With r²SCAN, we obtain for Pd6GaAl(112) surface (space group P4/mmm) a work function Φ of 4.87 eV.
Calculations on Zr4Cu3(107) surface (space group I4/mmm) with r²SCAN yield a work function Φ of 3.79 eV.
With r²SCAN, we obtain for MgNiAl3(105) surface (space group P4/mmm) (without spin polarization) a work function Φ of 4.17 eV.
Calculations on ScIr3B(210) surface (space group Pm-3m) with r²SCAN yield a work function Φ of 4.48 eV.